Computed values

Crystal	Space group	Case	Theory	Remark	Result
Sn4GeS4Se6	Cm	2D form, 1 layer	rVV10	-	cleavage energy 0.37 J/m^2
Cu6SnO8	Fm-3m	neutral O interstitial, 30-atom cell	r²SCAN	-	maximum atomic displacement in the host lattice 0.270 Å
CuC2NH2Br	-	Te at the Br position in a sheet, 25% Te	MGGAC	-	largest single-site spin moment (m_max) 0.243 Bohr magnetons
BeSnSb2	-	(110) film, about 11 Å thick (on the ordered crystal's own axes), with P for the outermost Sb	optB86b-vdW	-	E_vac − E_VBM 4.90 eV
Pt4Ag	R-3m	-	r²SCAN	-	computed E_gap 0.00 eV
Ba2CdZnO2S2	P3m1	(11-20) surface, 10.2 Å film	PBEsol+D3(BJ)	doubtful: it includes the strain energy of another functional's geometry	surface energy σ 0.87 J/m^2
Au4Cu4Ge	I4/mmm	(001) surface, 5.7 Å film	rev-vdW-DF2	-	WF 4.92 eV
Sc3InAl2N6	P-3m1	neutral Al vacancy, 48-atom cell, from the pure elements	PBEsol	doubtful	formation energy E_f 7.91 eV
V3Mo3B4	C2	-	PBEsol	-	length of lattice vector a 8.203 Å; unit cell dimension b 8.223 Å; lattice parameter c 3.079 Å
Ga4BP4Sb	R3m	(11-20) surface, 7.6 Å film	HISS	doubtful: this k-mesh is coarse for a metal	E_vac − E_VBM 5.34 eV
ZrTe2	C2/m	(110) surface, 10.7 Å film	TM	doubtful	density of states within about 0.2 eV of the Fermi energy 0.385 states/eV per atom
Mg2FeGa3	P63/mmc	-	PBEsol	-	net spin moment 0.14 μ_B/atom
AuBi2Sb	R-3m	(10-10) surface, 3.7 Å film	HISS	doubtful: it includes the strain energy of another functional's geometry	surface energy σ 0.33 J/m^2
Hf2TaNbC4	R-3m	-	r²SCAN	-	length of lattice vector a 3.213 Å; lattice parameter c 31.58 Å
Cd5Hg3Se2Te6	Pmm2	-	AM05	-	computed E_gap (HOMO-LUMO) 0.000 eV
Ga7PAs4Sb2	Imm2	Ge at the As position (site 4 of 4), 1 in 8	HSE06	-	computed maximum bandgap in the neighbourhood of the Fermi energy 0.800 eV; computed E_gap (HOMO-LUMO) 0.000 eV